{"compound": "MgCd2HgS4", "space_group": "I-42m, tetragonal", "system": "arsenic at the sulfur position, 1 of 16 replaced", "method": "DFT-HSE06", "remark": "doubtful", "total spin magnetic moment of the cell [μ_B]": 1, "maximum spin magnetic moment on a single atom [μ_B]": 0.379}
{"compound": "La3Pd2Ag", "space_group": "R-3c", "system": "neutral La-on-Ag antisite, 24-atom cell", "method": "DFT-r2SCAN", "DOS near E_F (about ±0.4 eV) [states/eV per atom]": 0.912}